Formula  Space group  Method  Electron DOS mass m<sub>de</sub> [m₀]  N<sub>c</sub> at room temperature [cm^-3]  Energy of the next same-spin conduction band above the lowest conduction band [eV]  Effective mass of a hole (m*<sub>h</sub>) [m₀]  Density of states effective mass of holes [m₀]  Effective density of states for holes at room temperature [cm^-3]
Cs<sub>2</sub>MgNiCl<sub>6</sub>  P-3m1  r2SCAN+U+rVV10  12  1.1e+21  0.00  3.3  4.9  2.7e+20